Computed values

Compound; System; Functional; Remark; Result
coincidence interface of tetragonal MoSi2(110) with N-terminated wurtzite AlN(000-1); 4:9 supercell match, relative rotation 0.1°, with the strain (-2.8% and -3.1%) applied to AlN; PBEsol; "the same calculation in r2SCAN missed its lab check; an idealized interface; a lower structure may exist"; "W_adh 4.37 J m⁻²; work of separation for a clean split at the interface, with no atoms transferred between the faces 5.43 J m⁻²"
coincidence interface of Rh(111) with β-Si3N4(0001); 25:3 supercell match, relative rotation 30°, with the strain (2% and 2%) applied to Si3N4; r²SCAN+rVV10; "the same calculation in r2SCAN missed its lab check; an idealized interface"; W_adh 3.03 J m⁻²
the coincidence interface of Mo(110) with O-terminated α-quartz SiO2(0001); matched at 17:6 surface cells, rotated by 4.7°, SiO2 strained by -0.9% and -4.3%; r²SCAN; "this method missed its lab check; an idealized interface; the partner is strained, as a thick film wouldn't be; the partner has distorted; the bare oxygen-rich face may have a lower form"; "W_adh 6.02 J m⁻²; work of separation for a clean split at the interface, with no atoms transferred between the faces 6.05 J m⁻²"
L12 Al3Sc(111) / 4 atomic planes of bcc Ta(110) / L12 Al3Sc(111) junction; stack listed bottom to top, 4:15:4 surface unit cells, maximum strain 4%, twist between close-packed rows of successive crystals 22° then 22°, leads aligned; r²SCAN; "this method missed its lab check; an idealized interface"; work of adhesion per unit area between tantalum and the upper Al3Sc crystal 3.13 J m⁻²
hcp Ru(0001) / Zr-terminated CuAl2-type Zr2Si(110) junction; lower crystal first, 4:1 ratio of surface cells, max. strain 1%, 27° between close-packed directions of adjacent crystals; PBEsol; "the same calculation in r2SCAN missed its lab check; an idealized interface"; Wa for Zr2Si over Ru 4.33 J m⁻²
N-terminated rock-salt TaN(111) / bcc Mo(110) junction; lower crystal first, 5:6 ratio of surface cells, max. strain 0.7%, 19° between close-packed directions of adjacent crystals; RPBE; "the same calculation in r2SCAN missed its lab check; an idealized interface"; interfacial work of adhesion between the TaN underlayer and the Mo overlayer 1.86 J m⁻²
fcc Cu(111) / D513 Pd2Al3(11-20) junction; lower crystal first, 20:3 ratio of surface cells, max. strain 1.1%, 13° between close-packed directions of adjacent crystals; PBEsol; "the same calculation in r2SCAN missed its lab check; an idealized interface"; Wa for Pd2Al3 over Cu 2.62 J m⁻²
coincidence interface of Ir(111) with N-terminated TiN(111); 16:13 supercell match, relative rotation 13.9°, with the strain (0.8% and 0.8%) applied to TiN; r²SCAN; "this method missed its lab check; an idealized interface"; "W_adh 1.86 J m⁻²; work of separation for a clean split at the interface, with no atoms transferred between the faces 2.52 J m⁻²"
(110) bcc Nb/(0001) hcp Ru heterojunction; lower crystal first, 9:11 ratio of surface cells, max. strain 0.1%, 5° between close-packed directions of adjacent crystals; r²SCAN; "this method missed its lab check; an idealized interface"; adhesion work of Ru atop Nb 4.89 J m⁻²
junction between (0001)-oriented hcp Ti and (111)-oriented fcc Ir; lower crystal first, 13:16 ratio of surface cells, max. strain 1.4%, 14° between close-packed directions of adjacent crystals; RPBE; "the same calculation in r2SCAN missed its lab check; an idealized interface"; adhesion work of Ir atop Ti 4.86 J m⁻²
Mo2N (fcc metal with ordered N in half of its octahedral holes)(001) / bcc W(110) junction; lower crystal first, 3:8 ratio of surface cells, max. strain 2.7%, 8° between close-packed directions of adjacent crystals; r²SCAN; "this method missed its lab check; an idealized interface; it has moments that may be an artifact"; interfacial work of adhesion between the Mo2N underlayer and the W overlayer 4.05 J m⁻²
fcc Cu(111) / 4 atomic planes of fcc Al(111) / fcc Cu(111) junction; stack listed bottom to top, 9:7:9 surface unit cells, maximum strain 1%, twist between close-packed rows of successive crystals 19° then 19°, leads aligned; r²SCAN; "this method missed its lab check; an idealized interface"; Al/upper Cu interface work of adhesion 2.57 J m⁻²
hcp Ru(0001) / 7 atomic planes of N-terminated WC-type TaN(0001) / hcp Ru(0001) junction; layers given from bottom to top, coincidence supercell of 16:13:16 surface cells, strain ≤ 1.4%, close-packed directions rotated by 14° then 14° from one crystal to the next; RPBE; "the same calculation in r2SCAN missed its lab check; an idealized interface"; Wa of the upper Ru/TaN interface 2.17 J m⁻²
the fcc Cu(111) / 4 atomic planes of bcc Ta(110) / hcp Ru(0001) junction; listed from the bottom up, matched at 25:18:22 surface cells, strained by up to 1.4%, each crystal's close-packed rows turned from the last one's by 10° then 5°; RPBE; "the same calculation in r2SCAN missed its lab check; an idealized interface"; "work of adhesion (between the lower Cu and the Ta) 2.79 J/m²; Ta/upper Ru interface work of adhesion 4.57 J m⁻²"
fcc Cu(111) / fluorite AuAl2(110) junction; lower crystal first, 14:3 ratio of surface cells, max. strain 1.5%, 4° between close-packed directions of adjacent crystals; RPBE; "the same calculation in r2SCAN missed its lab check; an idealized interface"; Wa for AuAl2 over Cu 1.87 J m⁻²
interface between fcc Cu(111) and CsCl-type ScAl(110); lower crystal first, 20:7 ratio of surface cells, max. strain 0.9%, 6° between close-packed directions of adjacent crystals; r²SCAN; "this method missed its lab check; an idealized interface"; Wa for ScAl over Cu 2.66 J m⁻²
interface between hcp Ru(0001) and bcc Mo(110); lower crystal first, 15:14 ratio of surface cells, max. strain 1.4%, 11° between close-packed directions of adjacent crystals; r²SCAN; "this method missed its lab check; an idealized interface"; adhesion work of Mo atop Ru 5.00 J m⁻²
coincidence interface of Cu(111) with Ti-terminated TiN(111); 4:3 supercell match, relative rotation 30°, with the strain (-2.4% and -2.4%) applied to TiN; RPBE; "the same calculation in r2SCAN missed its lab check; an idealized interface"; W_adh 2.97 J m⁻²
contact between (111)-oriented fcc Cu and (0001)-oriented hcp Ru; 3 small configurations sampled and the lowest in energy kept, lower crystal first, 2D unit cells matched 13:12, largest strain 1.4%, 16° between the crystals' close-packed rows, about 50% of each interface plane's atoms randomly swapped with the other's; PBEsol; "the same calculation in r2SCAN missed its lab check; the mixing is imposed, and needn't be stable"; work of adhesion Wad of the Cu (lower)/Ru (upper) interface, including the energy of unmixing 2.67 J m⁻²
junction of (001)-oriented rock-salt TiC with (111)-oriented face-centered cubic iridium; lower crystal first, 11:16 ratio of surface cells, max. strain 1%, 4° between close-packed directions of adjacent crystals; r²SCAN; "this method missed its lab check; an idealized interface"; interfacial work of adhesion between the TiC underlayer and the Ir overlayer 2.94 J m⁻²
fcc Cu(111) / Y-terminated C15 Al2Y(111) junction; lower crystal first, 19:4 ratio of surface cells, max. strain 0.4%, 23° between close-packed directions of adjacent crystals; RPBE; "the same calculation in r2SCAN missed its lab check; an idealized interface"; Wa for Al2Y over Cu 2.08 J m⁻²
hcp Ru(0001) / Mo-terminated A15 Mo3Al(001) junction; lower crystal first, 15:4 ratio of surface cells, max. strain 1.7%, 14° between close-packed directions of adjacent crystals; r²SCAN; "this method missed its lab check; an idealized interface; it has moments that may be an artifact; a lower structure may exist"; Wa for Mo3Al over Ru 4.82 J m⁻²
coincidence interface of Ru(0001) with β-Si3N4(0001); 25:3 supercell match, relative rotation 30°, with the strain (2.6% and 2.6%) applied to Si3N4; PBEsol; "the same calculation in r2SCAN missed its lab check; an idealized interface"; W_adh 2.83 J m⁻²
coincidence interface of Ir(111) with bcc Ta(110); 6:5 lattice match, 19.5° rotation, strains of 0.8% and -1.3% in Ta; RPBE; "the same calculation in r2SCAN missed its lab check; an idealized interface"; W_adh 4.85 J m⁻²
coincidence interface of tetragonal MoSi2(110) with N-terminated TiN(111); 4:9 supercell match, relative rotation 0.1°, with the strain (0.9% and 0.6%) applied to TiN; r²SCAN+rVV10; "the same calculation in r2SCAN missed its lab check; an idealized interface; a lower structure may exist"; "W_adh 2.82 J m⁻²; work of separation for a clean split at the interface, with no atoms transferred between the faces 3.73 J m⁻²"
fcc Rh(111) / Rh2Si-terminated MnP-type RhSi(101) junction; bottom → top, 12:3 surface cells, ε_max = 2.4%, close-packed rows ∥; PBEsol; "the same calculation in r2SCAN missed its lab check; an idealized interface"; Wa for RhSi over Rh 4.01 J m⁻²
the L12 Al3Sc(111) / 1 atomic plane of rock-salt TiN(001) / L12 Al3Sc(111) junction; listed from the bottom up, matched at 3:10:3 surface cells, strained by up to 2.3%, close-packed rows parallel, the two leads aligned; RPBE; "the same calculation in r2SCAN missed its lab check; an idealized interface"; work of adhesion, TiN and upper Al3Sc 1.24 J m⁻²
L12 Al3Sc(111) / 4 atomic planes of W2N (fcc metal with ordered N in half of its octahedral holes)(001) / L12 Al3Sc(111) junction; listed from the bottom up, matched at 3:5:3 surface cells, strained by up to 3.1%, close-packed rows parallel, the two leads twinned; RPBE; "the same calculation in r2SCAN missed its lab check; an idealized interface"; work of adhesion, W2N and upper Al3Sc 2.25 J m⁻²
CsCl-type RuAl(110) / 4 atomic planes of rock-salt TiN(001) / CsCl-type RuAl(110) junction; layers given from bottom to top, coincidence supercell of 7:10:7 surface cells, strain ≤ 0.9%, close-packed directions rotated by 9° then 9° from one crystal to the next; r²SCAN; "this method missed its lab check; an idealized interface; it has moments that may be an artifact; a lower structure may exist"; work of adhesion, TiN and upper RuAl 2.17 J m⁻²
the hcp Ru(0001) / D023 Al3Zr(114) junction; listed from the bottom up, matched at 28:3 surface cells, strained by up to 1.1%, each crystal's close-packed rows turned from the last one's by 13°; r²SCAN; "this method missed its lab check; an idealized interface"; Wa for Al3Zr over Ru 3.85 J m⁻²
bcc W/C49 ZrSi2 interface with W(110) ∥ ZrSi2(001) as the contact planes; lower crystal first, 12:3 ratio of surface cells, max. strain 2.2%, 17° between close-packed directions of adjacent crystals; r²SCAN; "this method missed its lab check; an idealized interface"; Wa for ZrSi2 over W 3.69 J m⁻²
fcc Cu(111) / D022 Al3Hf(112) junction; lower crystal first, 15:3 ratio of surface cells, max. strain 3%, 11° between close-packed directions of adjacent crystals; RPBE; "the same calculation in r2SCAN missed its lab check; an idealized interface"; Wa for Al3Hf over Cu 2.20 J m⁻²